DFT results

crystal, case, theory, remark, result
amorphous Al₂O₃ surface with an OH density of 7.2 nm⁻², "reaction O-[C4H12NSi]* + MoCl5 → O-MoCl4* + [C4H12NSi]Cl at a full inhibitor layer of bis(dimethylamino)dimethylsilane (bound by SiMe2(NMe2)2 + H* → SiC4H12N* + C2H7N; 1.8 per nm²), less one molecule per cell,, lateral cell area: 1.11 nm²", r²SCAN+rVV10, an unconfirmed saddle; one patch of a glass that a learned potential made; other bonds change too; the slab has a lower form, reacting Si-Cl distance at the transition state 2.32 Å; reacting Mo-O distance at the transition state 1.81 Å; reacting Si-O distance at the transition state 1.84 Å; reacting Mo-Cl distance at the transition state 2.58 Å
amorphous SiO₂ surface with an OH density of 4.1 nm⁻², "reaction O-[C3H9Si]* + HfCp2Cl2 → O-Hf(C5H5)2Cl* + [C3H9Si]Cl (HfCp2Cl2 = dichlorobis(cyclopentadienyl)hafnium) at a full inhibitor layer of (dimethylamino)trimethylsilane (bound by SiMe3(NMe2) + H* → SiC3H9* + C2H7N; 2.8 per nm²), less one molecule per cell,, lateral cell area: 1.45 nm²", r²SCAN+rVV10, one patch of a glass that a learned potential made; the slab has a lower form, reacting Si-Cl distance at the transition state 2.45 Å; reacting Hf-O distance at the transition state 2.49 Å; reacting Si-O distance at the transition state 2.24 Å; reacting Hf-Cl distance at the transition state 2.57 Å
"monoclinic ZrO₂(1̄11), hydroxylated (4.5 bridging OH per nm²)", "reaction O-[C3H9Si]* + HfCl4 → O-HfCl3* + [C3H9Si]Cl at a full inhibitor layer of (dimethylamino)trimethylsilane (bound by SiMe3(NMe2) + H* → SiC3H9* + C2H7N; 3.0 per nm²), less one molecule per cell,, lateral cell area: 1.33 nm²", r²SCAN+rVV10, -, reacting Si-Cl distance at the transition state 2.34 Å; reacting Hf-O distance at the transition state 1.93 Å; reacting Si-O distance at the transition state 2.31 Å; reacting Hf-Cl distance at the transition state 2.61 Å
amorphous InGaZnO4 with 6.9 OH per nm², "reaction O-[C3H9Si]* + MoO2Cl2 → O-MoO2Cl* + [C3H9Si]Cl at a full inhibitor layer of (dimethylamino)trimethylsilane (bound by SiMe3(NMe2) + H* → SiC3H9* + C2H7N; 3.4 per nm²), less one molecule per cell,, 1.16 nm² cell", r²SCAN+rVV10, an unconfirmed saddle; one patch of a glass that a learned potential made; other bonds change too; the slab has a lower form, reacting Si-Cl distance at the transition state 2.46 Å; reacting Mo-O distance at the transition state 1.99 Å; reacting Si-O distance at the transition state 1.86 Å; reacting Mo-Cl distance at the transition state 2.54 Å
"model native oxide of W: a-WO₃, 4.1 OH nm⁻²", "reaction O-[C4H13NSi]* + HfCl4 → O-HfCl3* + [C4H13NSi]Cl at a full inhibitor layer of bis(dimethylamino)dimethylsilane (bound by SiMe2(NMe2)2 + 2 H* → SiC4H13N* + C2H7N; 2.0 per nm²), less one molecule per cell,, lateral cell area: 1.46 nm²", r²SCAN+rVV10, one patch of a glass that a learned potential made, reacting Si-Cl distance at the transition state 2.20 Å; reacting Hf-O distance at the transition state 2.34 Å; reacting Si-O distance at the transition state 2.14 Å; reacting Hf-Cl distance at the transition state 2.57 Å
amorphous TiO2 with 4.1 OH per nm², "reaction O-[C5H13O2Si]* + HfCl4 → O-HfCl3* + [C5H13O2Si]Cl* at a full inhibitor layer of trimethoxy(propyl)silane (bound by Si(nPr)(OMe)3 + H* → SiC5H13O2* + CH4O; 2.0 per nm²), 1.46 nm² cell", r²SCAN+rVV10, one patch of a glass that a learned potential made, reacting Si-Cl distance at the transition state 2.23 Å; reacting Hf-O distance at the transition state 2.06 Å; reacting Si-O distance at the transition state 2.16 Å; reacting Hf-Cl distance at the transition state 2.57 Å
amorphous HfO₂ surface with an OH density of 6.7 nm⁻², "reaction O-[C4H12NSi]* + HfCl4 → O-HfCl3* + [C4H12NSi]Cl at a full inhibitor layer of bis(dimethylamino)dimethylsilane (bound by SiMe2(NMe2)2 + H* → SiC4H12N* + C2H7N; 1.7 per nm²), lateral cell area: 1.19 nm²", r²SCAN+rVV10, an unconfirmed saddle; one patch of a glass that a learned potential made, reacting Si-Cl distance at the transition state 2.39 Å; reacting Hf-O distance at the transition state 1.98 Å; reacting Si-O distance at the transition state 2.21 Å; reacting Hf-Cl distance at the transition state 2.52 Å
OH-terminated a-MoO₃ (4.1 OH/nm²) as a model for molybdenum native oxide, "reaction O-[C3H9Si]* + HfCl4 → O-HfCl3* + [C3H9Si]Cl at a full inhibitor layer of (dimethylamino)trimethylsilane (bound by SiMe3(NMe2) + H* → SiC3H9* + C2H7N; 2.7 per nm²), lateral cell area: 1.46 nm²", r²SCAN+rVV10, an unconfirmed saddle; one patch of a glass that a learned potential made, reacting Si-Cl distance at the transition state 2.65 Å; reacting Hf-O distance at the transition state 3.84 Å; reacting Si-O distance at the transition state 1.94 Å; reacting Hf-Cl distance at the transition state 2.49 Å